DFT results

B in place of Si at the WSi2(110) (tetragonal) / TaN(0001) (WC-type, Ta-terminated) coincidence interface (one solute atom per 0.71 nm², matched at 4:9 surface cells, rotated by 0.2°, TaN strained by 3.1% and 2.3%) was studied in DFT-r2SCAN (remark: not checked against measurements; an idealized interface, with no sites tried inside the TaN; the host has moments that may be an artifact; the conductor would break within itself first), where its ΔE_FS of a substitutional solute, bulk WSi2 site to WSi2 fracture surface (negative if bound) equals 0.02 eV.